- amorphous SiO2 slab bearing 4.1 OH per square nanometer of surface, band of the bend of OH bonded to Si (the lower in wavenumber of 2 such; one mode per cell) at the reacting site before the step O-H* + O-Hf(C5H5)(NMe2)2* → (O)2Hf(C5H5)(NMe2)* + HNMe2 (earlier: HfCp(NMe2)3 binds at O-H and loses NMe2 as HNMe2), supercell cross-section 1.5 nm²: rev-vdW-DF2 (remark: not checked against measurements; one small patch, and a learned potential made the glass) infrared intensity per cell for polarization perpendicular to the surface 11 km/mol